Within r2SCAN+rVV10, C10H22N2O in C2/c is found to have a m_e* of 0.76 m0.
Within DFT-r2SCAN, La8Co3 in R-3 is found to have a magnetic moment of 0.06 μ_B/atom.
monoclinic La2SnSe4 in C2/m was studied in r2SCAN+rVV10, where its E_form equals -1.67 eV/atom.
rhombohedral Ru4Al3Si in R-3m was studied in DFT-r2SCAN, where its elastic constant C11 equals 408 GPa, its elastic constant C12 equals 159 GPa, its elastic constant C13 equals 147 GPa, its elastic constant C33 equals 421 GPa, its elastic constant C44 equals 121 GPa and its elastic constant C14 equals -4.7 GPa.